Computed values

C2N2Te3 (#62), +3.6% (100) biaxial strain, out-of-plane dimension fixed / r²SCAN+D3(BJ) / effective mass of electrons 0.68 m_e
Ge2Bi2Se5, nanosheet / DFT (r2SCAN) / effective mass of electrons 0.13 m_e
C4H6N4O3S2 (P-1), -1.5% biaxial strain in the (100) plane / DFT (LDA) (remark: doubtful) / effective mass of electrons 3.51 m_e
monoclinic AgCNS, -1.5% (100) biaxial strain, out-of-plane dimension fixed / DFT (r2SCAN) / effective mass of electrons 0.60 m_e
C6N4 (#14) / GLLB-SC / effective mass of electrons 1.49 m_e
SiHF3 (P63), at 8 GPa / HSE06+D3 (remark: doubtful: two programs disagree under rVV10) / effective mass of electrons 2.20 m_e
scheelite-type YVO4, uniaxial strain ∥ [001]: -4.5%, transverse dimensions constant / TM (remark: doubtful) / effective mass of electrons 3.31 m_e
KIBr (#8) / DFT-PBEsol (remark: doubtful) / effective mass of electrons 0.32 m_e